First-principles data

Calculations on Rh2MnSi [P4/mmm, tetragonal] with DFT (r2SCAN) yield a Rh 4d PDOS per atom integrated over occupied states of 8.5, a DOS-weighted average of E − EF over occupied Rh 4d states of -3.32 eV, a Mn 3d PDOS per atom integrated over occupied states of 5.5, a DOS-weighted average of E − EF over occupied Mn 3d states of -3.34 eV, a Si 3p PDOS per atom integrated over occupied states of 2.7 and a DOS-weighted average of E − EF over occupied Si 3p states of -5.41 eV. With DFT (r2SCAN), we obtain for Zr2RuPtSb2 [I-42d, tetragonal] a Sb 5s PDOS per atom integrated over occupied states of 1.5, a mean energy of the filled antimony 5s states measured from the valence band edge of -9.91 eV, a Sb 5p PDOS per atom integrated over occupied states of 3.6 and a mean energy of the filled antimony 5p states measured from the valence band edge of -3.30 eV. With DFT (r2SCAN), we obtain for Ba3SrAu3 [P21/m, monoclinic] a Ba 5p PDOS per atom integrated over occupied states of 6.0, a DOS-weighted average of E − EF over occupied Ba 5p states of -14.45 eV, an Au 5d PDOS per atom integrated over occupied states of 9.9 and a DOS-weighted average of E − EF over occupied Au 5d states of -4.77 eV. With DFT (r2SCAN), we obtain for Sc5As2S [Pnma, orthorhombic] a S 3p PDOS per atom integrated over occupied states of 4.6 and a DOS-weighted average of E − EF over occupied S 3p states of -5.81 eV. With r²SCAN+U, we obtain for BaCeI2Br2 [C2/c, monoclinic] a Ba 5p PDOS per atom integrated over occupied states of 5.8, a mean energy of the filled barium 5p states measured from the valence band edge of -15.50 eV, a Ce 5d PDOS per atom integrated over occupied states of 1.7, a mean energy of the filled cerium 5d states measured from the valence band edge of -3.80 eV, a Ce 4f PDOS per atom integrated over occupied states of 1.4 and a mean energy of the filled cerium 4f states measured from the valence band edge of -0.99 eV. With DFT (r2SCAN), we obtain for BaGaAl [P4/nmm, tetragonal] an Al 3p PDOS per atom integrated over occupied states of 2.1 and a DOS-weighted average of E − EF over occupied Al 3p states of -3.48 eV. Calculations on C20H18F4N2NiO6 [P-1, triclinic] with r²SCAN+rVV10 yield a N 2p PDOS per atom integrated over occupied states of 3.6, a mean energy of the filled nitrogen 2p states measured from the valence band edge of -4.84 eV, a H 1s PDOS per atom integrated over occupied states of 0.6, a mean energy of the filled hydrogen 1s states measured from the valence band edge of -5.81 eV, a Ni 3d PDOS per atom integrated over occupied states of 8.3 and a mean energy of the filled nickel 3d states measured from the valence band edge of -1.30 eV. With DFT (r2SCAN), we obtain for Rh4CuGa5 [P4/mmm, tetragonal] a Rh 4d PDOS per atom integrated over occupied states of 8.4, a DOS-weighted average of E − EF over occupied Rh 4d states of -3.17 eV, a Cu 3d PDOS per atom integrated over occupied states of 9.7, a DOS-weighted average of E − EF over occupied Cu 3d states of -3.90 eV, a Ga 4s PDOS per atom integrated over occupied states of 1.0 and a DOS-weighted average of E − EF over occupied Ga 4s states of -8.10 eV. With DFT (r2SCAN), we obtain for BaV2As2 [I4/mmm] a Ba 5p PDOS per atom integrated over occupied states of 6.0, a DOS-weighted average of E − EF over occupied Ba 5p states of -13.93 eV, a V 3d PDOS per atom integrated over occupied states of 3.9, a DOS-weighted average of E − EF over occupied V 3d states of -1.58 eV, an As 4s PDOS per atom integrated over occupied states of 1.7 and a DOS-weighted average of E − EF over occupied As 4s states of -11.03 eV. Calculations on AuRh5Se8 [F-43m, cubic] with DFT (r2SCAN) yield an Au 5d PDOS per atom integrated over occupied states of 9.5, a DOS-weighted average of E − EF over occupied Au 5d states of -4.38 eV, a Rh 4d PDOS per atom integrated over occupied states of 8.0, a DOS-weighted average of E − EF over occupied Rh 4d states of -2.73 eV, a Se 4p PDOS per atom integrated over occupied states of 4.3 and a DOS-weighted average of E − EF over occupied Se 4p states of -4.05 eV. With r²SCAN+U+rVV10, we obtain for Tl5FeCl8 [F-43m, cubic] a Tl 6s PDOS per atom integrated over occupied states of 1.9, a mean energy of the filled thallium 6s states measured from the valence band edge of -3.06 eV, a Tl 6p PDOS per atom integrated over occupied states of 0.8, a Fe 3d PDOS per atom integrated over occupied states of 5.8, a mean energy of the filled iron 3d states measured from the valence band edge of -6.26 eV and a Cl 3p PDOS per atom integrated over occupied states of 5.5. With DFT (r2SCAN), we obtain for Zr3NiRh2Al3 [P-62m] a Zr 4d PDOS per atom integrated over occupied states of 3.0, a DOS-weighted average of E − EF over occupied Zr 4d states of -2.49 eV, a Ni 3d PDOS per atom integrated over occupied states of 8.9, a DOS-weighted average of E − EF over occupied Ni 3d states of -2.27 eV, a Rh 4d PDOS per atom integrated over occupied states of 8.3 and a DOS-weighted average of E − EF over occupied Rh 4d states of -3.11 eV. With DFT (r2SCAN), we obtain for BaPb2AtF5 [P4/nmm, tetragonal] a Ba 5p PDOS per atom integrated over occupied states of 6.0, a mean energy of the filled barium 5p states measured from the valence band edge of -11.38 eV, a Pb 6s PDOS per atom integrated over occupied states of 1.9, a mean energy of the filled lead 6s states measured from the valence band edge of -6.21 eV, a Pb 6p PDOS per atom integrated over occupied states of 0.9 and a mean energy of the filled lead 6p states measured from the valence band edge of -3.85 eV. Calculations on YCu2AgP2 [P-3m1, trigonal] with DFT (r2SCAN) yield an Y 4d PDOS per atom integrated over occupied states of 2.2, a Cu 3d PDOS per atom integrated over occupied states of 9.7, a DOS-weighted average of E − EF over occupied Cu 3d states of -3.63 eV, an Ag 4d PDOS per atom integrated over occupied states of 9.9, a DOS-weighted average of E − EF over occupied Ag 4d states of -5.02 eV and a P 3p PDOS per atom integrated over occupied states of 4.2. Calculations on Cu6CoO8 [Fm-3m, cubic] with r²SCAN+U yield a Cu 3d PDOS per atom integrated over occupied states of 9.2, a DOS-weighted average of E − EF over occupied Cu 3d states of -4.45 eV, a Co 3d PDOS per atom integrated over occupied states of 7.2, a DOS-weighted average of E − EF over occupied Co 3d states of -2.37 eV, an O 2p PDOS per atom integrated over occupied states of 5.1 and a DOS-weighted average of E − EF over occupied O 2p states of -4.00 eV. Calculations on C24H20CdN10O6 [P-1, triclinic] with r²SCAN+rVV10 yield a Cd 4d PDOS per atom integrated over occupied states of 9.9, a mean energy of the filled cadmium 4d states measured from the valence band edge of -6.85 eV, a C 2p PDOS per atom integrated over occupied states of 2.5, a mean energy of the filled carbon 2p states measured from the valence band edge of -5.28 eV, an O 2p PDOS per atom integrated over occupied states of 4.7 and a mean energy of the filled oxygen 2p states measured from the valence band edge of -3.58 eV. With DFT (r2SCAN), we obtain for Hf2As [Pnnm] a Hf 5d PDOS per atom integrated over occupied states of 3.1, a DOS-weighted average of E − EF over occupied Hf 5d states of -2.21 eV, an As 4s PDOS per atom integrated over occupied states of 1.4, a DOS-weighted average of E − EF over occupied As 4s states of -12.15 eV, an As 4p PDOS per atom integrated over occupied states of 3.7 and a DOS-weighted average of E − EF over occupied As 4p states of -4.25 eV. Calculations on La3PSe6 [Cmc21] with r²SCAN+rVV10 yield a La 5d PDOS per atom integrated over occupied states of 1.8, a La 4f PDOS per atom integrated over occupied states of 0.2, a mean energy of the filled lanthanum 4f states measured from the valence band edge of -1.28 eV, a P 3p PDOS per atom integrated over occupied states of 2.9, a Se 4p PDOS per atom integrated over occupied states of 4.6 and a mean energy of the filled selenium 4p states measured from the valence band edge of -2.12 eV. With r²SCAN+U, we obtain for NaCd2PuO6 [R3, rhombohedral] an O 2p PDOS per atom integrated over occupied states of 4.8 and a mean energy of the filled oxygen 2p states measured from the valence band edge of -1.98 eV. Calculations on Y4GeAsS2 [P2/m] with DFT (r2SCAN) yield an Y 4d PDOS per atom integrated over occupied states of 2.0, a Ge 4s PDOS per atom integrated over occupied states of 1.3, a DOS-weighted average of E − EF over occupied Ge 4s states of -8.40 eV, a Ge 4p PDOS per atom integrated over occupied states of 3.3, a DOS-weighted average of E − EF over occupied Ge 4p states of -1.88 eV and an As 4s PDOS per atom integrated over occupied states of 1.5. Calculations on ZrRh4Zn2Ge [P4/mmm, tetragonal] with DFT (r2SCAN) yield a Zr 4d PDOS per atom integrated over occupied states of 3.0, a DOS-weighted average of E − EF over occupied Zr 4d states of -3.35 eV, a Rh 4d PDOS per atom integrated over occupied states of 8.5, a DOS-weighted average of E − EF over occupied Rh 4d states of -2.98 eV, a Zn 3d PDOS per atom integrated over occupied states of 10 and a DOS-weighted average of E − EF over occupied Zn 3d states of -7.58 eV. With DFT (r2SCAN), we obtain for Ag3Au8Al2 [P2/m, monoclinic] an Ag 4d PDOS per atom integrated over occupied states of 9.9, a DOS-weighted average of E − EF over occupied Ag 4d states of -4.53 eV, an Au 5d PDOS per atom integrated over occupied states of 9.7, a DOS-weighted average of E − EF over occupied Au 5d states of -4.82 eV, an Al 3p PDOS per atom integrated over occupied states of 2.4 and a DOS-weighted average of E − EF over occupied Al 3p states of -4.47 eV. With DFT (r2SCAN), we obtain for Ca3In2Ge3O12 [Ia-3d] a Ge 4p PDOS per atom integrated over occupied states of 1.0, a mean energy of the filled germanium 4p states measured from the valence band edge of -3.49 eV, an O 2p PDOS per atom integrated over occupied states of 5.1 and a mean energy of the filled oxygen 2p states measured from the valence band edge of -1.81 eV. With DFT (r2SCAN), we obtain for Ni15GeSi4 [P4/mmm] a Si 3p PDOS per atom integrated over occupied states of 3.0 and a DOS-weighted average of E − EF over occupied Si 3p states of -5.14 eV. Calculations on AgS3Br [P-1, triclinic] with r²SCAN+rVV10 yield an Ag 4d PDOS per atom integrated over occupied states of 9.9, a mean energy of the filled silver 4d states measured from the valence band edge of -3.27 eV, a S 3p PDOS per atom integrated over occupied states of 4.1, a Br 4p PDOS per atom integrated over occupied states of 5.5 and a mean energy of the filled bromine 4p states measured from the valence band edge of -3.11 eV. Calculations on La2VN3 [C2/c, monoclinic] with DFT (r2SCAN) yield a La 5d PDOS per atom integrated over occupied states of 1.5, a DOS-weighted average of E − EF over occupied La 5d states of -3.28 eV, a La 4f PDOS per atom integrated over occupied states of 0.2, a DOS-weighted average of E − EF over occupied La 4f states of -2.77 eV, a V 3d PDOS per atom integrated over occupied states of 3.3 and a DOS-weighted average of E − EF over occupied V 3d states of -3.55 eV. With r²SCAN+rVV10, we obtain for LiTlCeBr6 [P-31c, trigonal] a Br 4p PDOS per atom integrated over occupied states of 5.3 and a mean energy of the filled bromine 4p states measured from the valence band edge of -1.83 eV. Calculations on Pd2Pt3Al2 [C2/m, monoclinic] with DFT (r2SCAN) yield a Pd 4d PDOS per atom integrated over occupied states of 9.3, a DOS-weighted average of E − EF over occupied Pd 4d states of -3.20 eV, a Pt 5d PDOS per atom integrated over occupied states of 9.1, a DOS-weighted average of E − EF over occupied Pt 5d states of -3.41 eV, an Al 3p PDOS per atom integrated over occupied states of 2.1 and a DOS-weighted average of E − EF over occupied Al 3p states of -4.45 eV. Calculations on C2H6CsNO4S2 [P21/c] with r²SCAN+rVV10 yield a N 2p PDOS per atom integrated over occupied states of 4.2, a mean energy of the filled nitrogen 2p states measured from the valence band edge of -2.12 eV, a H 1s PDOS per atom integrated over occupied states of 0.6, a mean energy of the filled hydrogen 1s states measured from the valence band edge of -4.62 eV, a S 3p PDOS per atom integrated over occupied states of 1.5 and a mean energy of the filled sulfur 3p states measured from the valence band edge of -6.03 eV. With r²SCAN+U, we obtain for SrMgFe(PO4)2 [P-1, triclinic] a Fe 3d PDOS per atom integrated over occupied states of 6.2, a mean energy of the filled iron 3d states measured from the valence band edge of -3.31 eV, a P 3p PDOS per atom integrated over occupied states of 1.0, a mean energy of the filled phosphorus 3p states measured from the valence band edge of -6.80 eV, an O 2p PDOS per atom integrated over occupied states of 5.1 and a mean energy of the filled oxygen 2p states measured from the valence band edge of -4.54 eV. Calculations on Mg16MnAl12 [R3m] with DFT (r2SCAN) yield a Mn 3d PDOS per atom integrated over occupied states of 5.6, a DOS-weighted average of E − EF over occupied Mn 3d states of -3.40 eV, an Al 3p PDOS per atom integrated over occupied states of 3.0 and a DOS-weighted average of E − EF over occupied Al 3p states of -3.26 eV. Calculations on Dy4Ni10Ga21 [C2/m, monoclinic] with DFT (r2SCAN) yield a Dy 5d PDOS per atom integrated over occupied states of 2.4, a DOS-weighted average of E − EF over occupied Dy 5d states of -3.02 eV, a Ni 3d PDOS per atom integrated over occupied states of 8.9, a DOS-weighted average of E − EF over occupied Ni 3d states of -2.17 eV, a Ga 4s PDOS per atom integrated over occupied states of 1.1 and a DOS-weighted average of E − EF over occupied Ga 4s states of -6.77 eV.